Calculated properties

Crystal & Symmetry & System & Theory & Remark & Result \\
\hline
(0 1 0) InGaAlP3 surface & Imm2, orthorhombic & 4.0 Å thick layer & PBE & - & mean NN distance 2.346 Å; film thickness (nucleus to nucleus) 3.304 Å; closest atom–atom distance 2.302 Å \\
ordered Sn0.75Si0.25S2 & C2/m, monoclinic & two-dimensional (2D) nanosheet, number of layers: 1 & PBE+D3(BJ) & - & mean NN distance 2.443 Å; vertical distance between the top and bottom atoms 3.000 Å; cell parameter a 6.171 Å; unit-cell parameter b 7.145 Å \\
α-TiO & C2/m & (010) surface, 8.3 Å film & PBEsol & - & mean NN distance 2.000 Å; film thickness (nucleus to nucleus) 6.644 Å; closest atom–atom distance 1.956 Å \\
(11-20) In2GaAlN4 surface & P3m1, trigonal & 6.7 Å thick layer & PBE & - & mean NN distance 1.939 Å; film thickness (nucleus to nucleus) 5.420 Å; closest atom–atom distance 1.815 Å \\
(1 0 0) YRu2Si2 surface & I4/mmm, tetragonal & 6.2 Å thick layer & r2SCAN & - & mean NN distance 2.496 Å; film thickness (nucleus to nucleus) 4.183 Å; closest atom–atom distance 2.322 Å \\
(11-20) CuPt-ordered InP0.5As0.5 surface & - & 10.6 Å thick layer & PBEsol & - & mean NN distance 2.551 Å; film thickness (nucleus to nucleus) 9.124 Å; closest atom–atom distance 2.508 Å \\
Pr & P63/mmc & (0001) surface, 8.3 Å film & PBEsol & doubtful & mean NN distance 3.114 Å; film thickness (nucleus to nucleus) 5.387 Å; closest atom–atom distance 3.114 Å \\
ε-gallium monoselenide & - & two-dimensional (2D) nanosheet, number of layers: 2 & PBE+D3(BJ) & - & mean NN distance 2.468 Å; vertical distance between the top and bottom atoms 12.79 Å; average interlayer distance d 7.960 Å \\